fluorinated m-HfO₂(1̄11) with 18.3 F/nm², reaction Hf(CF3COO)2* + F* + CF3COOH(g) → Hf(CF3COO)3* + HF(g) at a top Hf atom (originally bonded to 6 F; already out on the surface, 6.3 Å from its lattice site), in a rebuilt form of the surface, 1.31 nm² cell / r2SCAN+rVV10 (remark: not checked against measurements; includes a rearrangement of the surface; the surface has many rebuilt forms, and lower ones may exist; the surface is metastable, as it has a lower form) / reaction energy of the ligand uptake step: -0.28 eV
H-decorated O vacancy close to the interface of SiO₂ on Si(001), 0.5 Å into the amorphous SiO2 from interface 1 / r2SCAN (remark: one site in one model; the same calculation in HSE06 missed its lab check) / +1/0 trap level above the silicon valence band edge: 0.68 eV / 0/-1 trap level above the silicon valence band edge: 0.75 eV
clean tantalum (110) surface, reaction Et* → CH2=CH2* + H* (ligand's decomposition on a metal; following C2H6 → Et* + H), 1.23 nm² cell / r2SCAN+rVV10 / activation energy Ea: 0.31 eV / reverse activation energy: 0.88 eV
GeTe [R3m], polar rhombohedral structure, in compression along [0001], other stresses relaxed / r2SCAN (remark: past the first instability in r2SCAN) / lateral strain in the [21̄1̄0] direction at 20% axial compression: 6.0 % / lateral strain in the [21̄1̄0] direction at 22% axial compression: 6.9 % / lateral strain in the [21̄1̄0] direction at 24% axial compression: 7.8 % / lateral strain in the [21̄1̄0] direction at 26% axial compression: 8.8 % / lateral strain in the [21̄1̄0] direction at 28% axial compression: 9.8 % / lateral strain in the [21̄1̄0] direction at 30% axial compression: 10.9 %
amorphous In-Ga mixed oxide with a molar In-to-Ga ratio of 2:1, O atom (bonded to 2 In and 1 Ga; 2.49 Å from the defect) at interstitial H (charge -1; as H on metal; nearest metals In at 1.8 Å, In at 2.0 Å, In at 2.1 Å, Ga at 3.2 Å and In at 3.5 Å) / r2SCAN (remark: such values missed their lab check; a learned potential made the glass; usually not the lowest form at this charge) / ¹⁷O quadrupolar coupling constant C_Q: 4.14 MHz / quadrupolar asymmetry: 0.81
an interstitial O2 molecule in amorphous In-Ga oxide (In:Ga = 1:2), mean over sites beside voids / HSE06 (relaxed in HSE06) + transition-state theory with r2SCAN prefactors (remark: a learned potential made the glass; not checked against measurements; it may sooner change its charge at most sites; a lower hop is often missed; one hop doesn't show how mobile it is) / common logarithm of the O₂ jump rate over the lowest barrier, per second, 100 °C, charge state 0: -9.2 / common logarithm of the O₂ jump rate over the lowest barrier, per second, 250 °C, charge state 0: -3.1 / common logarithm of the O₂ jump rate over the lowest barrier, per second, 400 °C, charge state 0: 0.3
BN [F4̄3m], interstitial argon diffusion, path: the lowest for long-range travel, charge 0 / r2SCAN (remark: a rival form or path lies close; not checked against measurements) / energy barrier to migration with the cell volume changed hydrostatically by -1.5%: 1.162 eV / energy barrier to migration with the cell volume changed hydrostatically by +1.5%: 1.106 eV / Em at -2% biaxial (001) in-plane strain, most favourable orientation: 1.073 eV / Em at +2% biaxial (001) in-plane strain, most favourable orientation: 0.815 eV / migration energy at -1% strain under uniaxial stress along [110], most favorable orientation: 1.186 eV / migration energy at +1% strain under uniaxial stress along [110], most favorable orientation: 1.213 eV
clean Ge(100)-p(2×2) surface with asymmetric dimers, C atom (in C5H5; bonded to H and 2 C; C-C 1.36 to 1.45 Å; one of 2 alike) of the adsorbed product of the step MgCp2 → Mg(C5H5)* + C5H5*, coverage 0.78 per nm² / PBEsol ΔSCF on r2SCAN+rVV10 geometries (remark: its lab check passed, but had no case like this; the product may have lower forms) / EB(C 1s) (adsorbate-free surface E_vac = 0, calibrated to one experimental line): 288.86 eV
the transition state for diffusion of O into the Si-terminated hexagonal MoSi2(10-11) surface, 1.4 O atoms/nm², between its most stable site on the surface and that up to 2.15 Å deep / rev-vdW-DF2 (remark: the saddle leads to a state with a displaced host atom) / Δz of O from the topmost clean-surface atoms (positive outward): -0.61 angstrom / distance from the oxygen atom to its nearest silicon neighbor: 1.76 angstrom / AIM atomic charge q_O: -1.46 e
monoclinic ZrO₂, Oᵢ–Si_Zr complex, charge -1, spin 1/2, about C1 symmetry, nucleus: O with 4 Zr at 2.15 to 2.26 Å and 1 O at 2.37 Å, 3.95 Å from the atom with the most spin / HSE06 (remark: this charge is never the stable one) / ¹⁷O isotropic hyperfine coupling constant: -5.00 MHz / anisotropic part b of the ¹⁷O hyperfine interaction (A∥ = a_iso + 2b): -2.66 MHz / ¹⁷O quadrupole coupling constant: 1.28 MHz / η_EFG: 0.33 / atomic spin population (Voronoi partitioning): 0.014 electrons / PAW-sphere s spin population of the atom: 0.001 electrons
W interstitial in hydrogenated amorphous silicon nitride (a-SiN:H, 20 at.% H), Fermi level at mid-gap / PBEsol on r2SCAN geometries (remark: not checked against measurements; the glass is a bond-switching model; no lower charge was tried) / charge state with the lowest formation energy: 0.00 e
wurtzite AlN [P63mc], Cd on Al's site, charge +1, spin 1, about C1 symmetry, nucleus: Al with 4 N at 1.88 to 1.90 Å, 1.9 Å from the atom with the most spin, mean of 2 alike / r2SCAN on HSE06 geometries (remark: the isotropic part lacks core polarization) / isotropic ²⁷Al HFCC: -9.19 MHz / axial part b of the aluminum-27 hyperfine interaction (A∥ = A_iso + 2b): 0.36 MHz
wurtzite ZnO, Sn_Zn–Si_Zn complex, charge +2, Cs symmetry, atom: the defect's Si, with 4 O as neighbours / r2SCAN / Einstein frequency along the stiffest axis (all other atoms fixed): 644 cm-1 / Einstein wavenumber along the intermediate principal axis (all other atoms fixed): 628 cm-1 / Einstein-oscillator wavenumber ν̃_E for one atom vibrating along its axis of smallest force constant in an otherwise rigid lattice: 598 cm-1
am-Ga₂O₃, Ga atom (with a share of the trapped electrons; neighbours O at 1.89, 1.92 and 1.98 Å; nearest metal Ga at 2.50 Å; 4.75 Å from the defect) at interstitial H (charge -1; as a hydroxyl; nearest metals Ga at 2.4 Å, Ga at 2.4 Å, Ga at 2.9 Å, Ga at 3.3 Å and Ga at 3.4 Å) / LAK ΔSCF on r2SCAN geometries (remark: not checked against measurements; a learned potential made the glass; metals trap two of the electrons; includes a lasting rearrangement of the glass; without the cell's charged background, about 0.2 eV higher per unit of positive charge) / ΔEB(Ga 2p) with respect to the pristine-film Ga average: -0.60 eV
amorphous SiO2 with 4.1 F per nm², etch step (*O)2SiF2 + HF(g) → (*O)SiF3 + *OH (HF breaking the Si-O back bond; once the site has reacted with 1 HF), at the Si that starts bonded to F at 1.56, F at 1.57, O at 1.60 and O at 1.60 Å, whose 1.60 Å bond breaks, 1.45 nm² cell / transition-state theory on RPBE//r2SCAN+rVV10 (remark: r2SCAN+rVV10 missed its lab check on barriers; one patch of a glass that a learned potential made; one site of one small amorphous model; the surface is metastable, as it has a lower form) / log10 of the reaction rate per free site in s⁻¹ from the gas phase at 1 Torr and 25 °C: -21.5 / log10 of the reaction rate per free site in s⁻¹ from the gas phase at 1 Torr and 250 °C: -11.5 / log10 of the reaction rate per free site in s⁻¹ from the gas phase at 1 Torr and 600 °C: -6.0
Ga dangling bond back-bonded to three N atoms near the HfO₂/GaN(0001) interface, 0.7 Å into the GaN from interface 1, the Ga face, (0001), of GaN against HfO2, total charge 0, reaction: Ga• + NH3 → Ga-NH2 + H / HSE06 + transition-state theory with a kT/h prefactor (remark: one path at one site in one model; the released atom ends up bonded, not free; the path may cross electronic states; an end point may not be fully relaxed; may include a change elsewhere in the stack; more than one step, with one saddle converged; the products have a lower arrangement; the end differs between HSE06 and r2SCAN; not checked against measurements) / log10(k_rev/s⁻¹) with zero-point energy correction at 125 °C: -1.4 / log10(k_rev/s⁻¹) with zero-point energy correction at 400 °C: 4.7